a learned potential, on slabs that it relaxed and DFT didn't run on MgMnB2O5 [P-1] finished: area-weighted surface energy of the Wulff shape (MLIP-relaxed slabs, no DFT relaxation) = 0.76 J/m2, area fraction of the dominant facet family in the Wulff shape (MLIP-relaxed slabs, no DFT relaxation) = 42 %, Wulff shape flatness (MLIP-relaxed slabs, no DFT relaxation) = 1.62, equilibrium crystal shape (ECS) elongation from MLFF-relaxed slabs without DFT relaxation = 1.2, ECS sphericity from MLFF-relaxed slabs without DFT relaxation = 0.78
a learned potential, on slabs that it relaxed and DFT didn't run on dolomite-type C₂MgO₆Sr finished: area-weighted surface energy of the Wulff shape (MLIP-relaxed slabs, no DFT relaxation) = 0.61 J/m2, area fraction of the dominant facet family in the Wulff shape (MLIP-relaxed slabs, no DFT relaxation) = 81 %, Wulff shape flatness (MLIP-relaxed slabs, no DFT relaxation) = 1.337, equilibrium crystal shape (ECS) elongation from MLFF-relaxed slabs without DFT relaxation = 1, ECS sphericity from MLFF-relaxed slabs without DFT relaxation = 0.86
a learned potential, on slabs that it relaxed and DFT didn't run on RuSi₂ [C2/m], face: (2 0 -1) finished: area-weighted surface energy of the Wulff shape (MLIP-relaxed slabs, no DFT relaxation) = 2.24 J/m2, area fraction of the dominant facet family in the Wulff shape (MLIP-relaxed slabs, no DFT relaxation) = 14.2 %, Wulff shape flatness (MLIP-relaxed slabs, no DFT relaxation) = 1, equilibrium crystal shape (ECS) elongation from MLFF-relaxed slabs without DFT relaxation = 1.07, ECS sphericity from MLFF-relaxed slabs without DFT relaxation = 0.97, area fraction of {20−1} facets in the Wulff shape (MLIP-relaxed slabs, no DFT relaxation) = 5 %
a learned potential, on slabs that it relaxed and DFT didn't run on Bi₂Nb₃S₆ [P6₃/mcm] finished: area-weighted surface energy of the Wulff shape (MLIP-relaxed slabs, no DFT relaxation) = 0.88 J/m2, area fraction of the dominant facet family in the Wulff shape (MLIP-relaxed slabs, no DFT relaxation) = 35 %, Wulff shape flatness (MLIP-relaxed slabs, no DFT relaxation) = 1.83, equilibrium crystal shape (ECS) elongation from MLFF-relaxed slabs without DFT relaxation = 1, ECS sphericity from MLFF-relaxed slabs without DFT relaxation = 0.90
a learned potential, on slabs that it relaxed and DFT didn't run on Ni3O4 [Cmmm] finished: area-weighted surface energy of the Wulff shape (MLIP-relaxed slabs, no DFT relaxation) = 1.41 J/m2, area fraction of the dominant facet family in the Wulff shape (MLIP-relaxed slabs, no DFT relaxation) = 39 %, Wulff shape flatness (MLIP-relaxed slabs, no DFT relaxation) = 1, equilibrium crystal shape (ECS) elongation from MLFF-relaxed slabs without DFT relaxation = 1.08, ECS sphericity from MLFF-relaxed slabs without DFT relaxation = 0.91
a learned potential, on slabs that it relaxed and DFT didn't run on Na₂OSb₂Ti₂ [I4/mmm] finished: area-weighted surface energy of the Wulff shape (MLIP-relaxed slabs, no DFT relaxation) = 0.557 J/m2, area fraction of the dominant facet family in the Wulff shape (MLIP-relaxed slabs, no DFT relaxation) = 55 %, Wulff shape flatness (MLIP-relaxed slabs, no DFT relaxation) = 2.71, equilibrium crystal shape (ECS) elongation from MLFF-relaxed slabs without DFT relaxation = 1, ECS sphericity from MLFF-relaxed slabs without DFT relaxation = 0.79
a learned potential, on slabs that it relaxed and DFT didn't run on K₂Nb₂O₇Sr [I4/mmm], face: (0 0 1) finished: area-weighted surface energy of the Wulff shape (MLIP-relaxed slabs, no DFT relaxation) = 0.55 J/m2, area fraction of the dominant facet family in the Wulff shape (MLIP-relaxed slabs, no DFT relaxation) = 61 %, Wulff shape flatness (MLIP-relaxed slabs, no DFT relaxation) = 2.86, equilibrium crystal shape (ECS) elongation from MLFF-relaxed slabs without DFT relaxation = 1, ECS sphericity from MLFF-relaxed slabs without DFT relaxation = 0.74, relative area of the {001} form in the equilibrium morphology (slabs optimised with a machine-learning force field, not by DFT) = 61.4 %
a learned potential, on slabs that it relaxed and DFT didn't run on orthorhombic MnCoSi [Pnma] finished: area-weighted surface energy of the Wulff shape (MLIP-relaxed slabs, no DFT relaxation) = 2.30 J/m2, area fraction of the dominant facet family in the Wulff shape (MLIP-relaxed slabs, no DFT relaxation) = 29 %, Wulff shape flatness (MLIP-relaxed slabs, no DFT relaxation) = 1.05, equilibrium crystal shape (ECS) elongation from MLFF-relaxed slabs without DFT relaxation = 1.077, ECS sphericity from MLFF-relaxed slabs without DFT relaxation = 0.97
a learned potential, on slabs that it relaxed and DFT didn't run on MgC2 [P42/mnm], face: (0 0 1) finished: area-weighted surface energy of the Wulff shape (MLIP-relaxed slabs, no DFT relaxation) = 0.72 J/m2, area fraction of the dominant facet family in the Wulff shape (MLIP-relaxed slabs, no DFT relaxation) = 51 %, Wulff shape flatness (MLIP-relaxed slabs, no DFT relaxation) = 1.74, equilibrium crystal shape (ECS) elongation from MLFF-relaxed slabs without DFT relaxation = 1, ECS sphericity from MLFF-relaxed slabs without DFT relaxation = 0.86, relative area of the {001} form in the equilibrium morphology (slabs optimised with a machine-learning force field, not by DFT) = 39.9 %
a learned potential, on slabs that it relaxed and DFT didn't run on Ir₄MgSc₃ [Im-3m], face: (1 1 0) finished: area-weighted surface energy of the Wulff shape (MLIP-relaxed slabs, no DFT relaxation) = 2.58 J/m2, area fraction of the dominant facet family in the Wulff shape (MLIP-relaxed slabs, no DFT relaxation) = 55 %, Wulff shape flatness (MLIP-relaxed slabs, no DFT relaxation) = 1, equilibrium crystal shape (ECS) elongation from MLFF-relaxed slabs without DFT relaxation = 1, ECS sphericity from MLFF-relaxed slabs without DFT relaxation = 0.97, relative area of the {110} form in the equilibrium morphology (slabs optimised with a machine-learning force field, not by DFT) = 55 %
a learned potential, on slabs that it relaxed and DFT didn't run on AlLu₃O₆ [Cmc2₁] finished: area-weighted surface energy of the Wulff shape (MLIP-relaxed slabs, no DFT relaxation) = 1.49 J/m2, area fraction of the dominant facet family in the Wulff shape (MLIP-relaxed slabs, no DFT relaxation) = 40 %, Wulff shape flatness (MLIP-relaxed slabs, no DFT relaxation) = 1.16, equilibrium crystal shape (ECS) elongation from MLFF-relaxed slabs without DFT relaxation = 1.32, ECS sphericity from MLFF-relaxed slabs without DFT relaxation = 0.90
a learned potential, on slabs that it relaxed and DFT didn't run on NiO₄Se [Cmcm] finished: area-weighted surface energy of the Wulff shape (MLIP-relaxed slabs, no DFT relaxation) = 0.77 J/m2, area fraction of the dominant facet family in the Wulff shape (MLIP-relaxed slabs, no DFT relaxation) = 42 %, Wulff shape flatness (MLIP-relaxed slabs, no DFT relaxation) = 1.35, equilibrium crystal shape (ECS) elongation from MLFF-relaxed slabs without DFT relaxation = 1.03, ECS sphericity from MLFF-relaxed slabs without DFT relaxation = 0.91
a learned potential, on slabs that it relaxed and DFT didn't run on RbCeTe2 [R-3m], face: (0 0 1) finished: area-weighted surface energy of the Wulff shape (MLIP-relaxed slabs, no DFT relaxation) = 0.374 J/m2, area fraction of the dominant facet family in the Wulff shape (MLIP-relaxed slabs, no DFT relaxation) = 83 %, Wulff shape flatness (MLIP-relaxed slabs, no DFT relaxation) = 1.04, equilibrium crystal shape (ECS) elongation from MLFF-relaxed slabs without DFT relaxation = 1, ECS sphericity from MLFF-relaxed slabs without DFT relaxation = 0.84, relative area of the {001} form in the equilibrium morphology (slabs optimised with a machine-learning force field, not by DFT) = 4 %
a learned potential, on slabs that it relaxed and DFT didn't run on TiP [P63/mmc] finished: area-weighted surface energy of the Wulff shape (MLIP-relaxed slabs, no DFT relaxation) = 1.80 J/m2, area fraction of the dominant facet family in the Wulff shape (MLIP-relaxed slabs, no DFT relaxation) = 53.6 %, Wulff shape flatness (MLIP-relaxed slabs, no DFT relaxation) = 1, equilibrium crystal shape (ECS) elongation from MLFF-relaxed slabs without DFT relaxation = 1.17, ECS sphericity from MLFF-relaxed slabs without DFT relaxation = 0.93
a learned potential, on slabs that it relaxed and DFT didn't run on N₁₁Si₆Y₃ [P4bm] finished: area-weighted surface energy of the Wulff shape (MLIP-relaxed slabs, no DFT relaxation) = 2.37 J/m2, area fraction of the dominant facet family in the Wulff shape (MLIP-relaxed slabs, no DFT relaxation) = 49 %, Wulff shape flatness (MLIP-relaxed slabs, no DFT relaxation) = 1.254, equilibrium crystal shape (ECS) elongation from MLFF-relaxed slabs without DFT relaxation = 1, ECS sphericity from MLFF-relaxed slabs without DFT relaxation = 0.95
a learned potential, on slabs that it relaxed and DFT didn't run on HfTi₃ [P6₃/mmc] finished: area-weighted surface energy of the Wulff shape (MLIP-relaxed slabs, no DFT relaxation) = 2.25 J/m2, area fraction of the dominant facet family in the Wulff shape (MLIP-relaxed slabs, no DFT relaxation) = 35.7 %, Wulff shape flatness (MLIP-relaxed slabs, no DFT relaxation) = 1, equilibrium crystal shape (ECS) elongation from MLFF-relaxed slabs without DFT relaxation = 1.03, ECS sphericity from MLFF-relaxed slabs without DFT relaxation = 0.98